{"compound": "Sc2Ti2BiSb", "space_group": "I4mm, #107", "method": "DFT-LDA", "formation energy [eV atom⁻¹]": -0.6}
{"compound": "Li2HgSiS2Se2", "space_group": "Fmm2", "method": "PET-MAD-S 1.6 (machine-learned potential)", "formation energy [eV atom⁻¹]": -0.9}
{"compound": "GeTi4S7Se3", "space_group": "P3m1, #156", "method": "rev-vdW-DF2", "formation energy [eV atom⁻¹]": -1.2}
{"compound": "cobalt chloride", "space_group": "Fm-3m, #225", "method": "RPA@r2SCAN", "remark": "not the ground state", "formation energy [eV atom⁻¹]": -0.6, "experiment": "CoCl2 (hexagonal, R-3m): formation enthalpy = -312.5 kJ/mol, or -1.08 eV/atom (298 K)"}
{"compound": "SbRuO3", "space_group": "Pm-3m, #221", "method": "MACE-MPA-0 (machine-learned potential)", "formation energy [eV atom⁻¹]": -0.7}
{"compound": "NiPbCl6", "space_group": "R-3, #148", "method": "HSE06 hybrid DFT", "formation energy [eV atom⁻¹]": -0.6}
{"compound": "Mo3IrN", "space_group": "Pm-3m, #221", "method": "HSE06 hybrid DFT", "remark": "doubtful: it includes the strain energy of another functional's geometry", "formation energy [eV atom⁻¹]": -0.2}
{"compound": "Zr2NbWS8", "space_group": "Imm2", "method": "HSE06+D3(BJ)", "formation energy [eV atom⁻¹]": -1.3}
{"compound": "Zn4SeSTe2", "space_group": "Ama2, #40", "method": "DFT (PBEsol)", "formation energy [eV atom⁻¹]": -0.5}
{"compound": "CaPb2Br6", "space_group": "R-3m, #166", "method": "DFT-LDA", "remark": "doubtful: it includes the strain energy of another functional's geometry", "formation energy [eV atom⁻¹]": -1.5}
{"compound": "AsS2", "space_group": "Pa-3", "method": "r2SCAN+D3(BJ)", "formation energy [eV atom⁻¹]": 0.2}
{"compound": "Ti3Fe4In", "space_group": "P4/mmm, #123", "method": "DFT (PBEsol)", "formation energy [eV atom⁻¹]": -0.3}
{"compound": "Cu2PbSeS2", "space_group": "Cc, #9", "method": "r2SCAN meta-GGA", "formation energy [eV atom⁻¹]": -0.3}
{"compound": "CrTiTaC3", "space_group": "Imm2, #44", "method": "DFT (PBEsol)", "formation energy [eV atom⁻¹]": -0.5}
{"compound": "SnSe", "space_group": "Pm-3m", "method": "WC", "formation energy [eV atom⁻¹]": -0.2, "experiment": "SnSe (Pnma): formation enthalpy = -86.4 kJ/mol"}
{"compound": "Co4AuSn5", "space_group": "P4/mmm, #123", "method": "BEEF-vdW", "remark": "doubtful: it includes the strain energy of another functional's geometry", "formation energy [eV atom⁻¹]": 0.2}